Calculated properties

r2SCAN+rVV10 gives AcPuTe2 (R-3m) a magnetic moment on the plutonium atom of 5.39 μB and a magnetic moment on the tellurium atom of -0.03 μB.
DFT-r2SCAN predicts that Hf3ZrBN3 (Pm-3m, No. 221) has a number of electrons in occupied 5d states per Hf atom of 2.6, a DOS-weighted average of E − E_F over occupied Hf 5d states of -4.06 eV, a number of electrons in occupied 4d states per Zr atom of 2.4, a DOS-weighted average of E − E_F over occupied Zr 4d states of -4.36 eV, a number of electrons in occupied 2p states per B atom of 2.6 and a DOS-weighted average of E − E_F over occupied B 2p states of -2.92 eV.
r2SCAN+U gives o-TmMnO3 a bulk elastic modulus of 183 GPa.
r2SCAN+rVV10 gives C15H12ClF2N3O3 (P-1) a hole effective mass along [110] of 6.5 m_0.
DFT-r2SCAN gives Ti6MoCo (I4/mmm) a rigidity modulus of 46.7 GPa, a modulus of elasticity of 124 GPa, a transverse contraction ratio of 0.33, a calculated density of 5.73 g/cm3, a bulk modulus of 120 GPa and an A_U of 0.54.
r2SCAN+rVV10 predicts that RbTl4Cl5 (Immm) has a number of electrons in occupied 4p states per Rb atom of 6.0, a VBM-referenced center of mass of the occupied Rb 4p partial DOS of -9.64 eV, a number of electrons in occupied 6s states per Tl atom of 1.9, a VBM-referenced center of mass of the occupied Tl 6s partial DOS of -3.51 eV, a number of electrons in occupied 6p states per Tl atom of 0.7 and a number of electrons in occupied 3p states per Cl atom of 5.5.
DFT-r2SCAN predicts that Rh4Ga21 (Cmce, No. 64) has an average atomic basin volume of rhodium from Bader analysis of 18.4 Å3 and an average atomic basin volume of gallium from Bader analysis of 16.4 Å3.
r2SCAN+rVV10 predicts that C18H14N2O2S2 (P21/c, No. 14) has an energy separation between the two highest valence bands of 0.00 eV.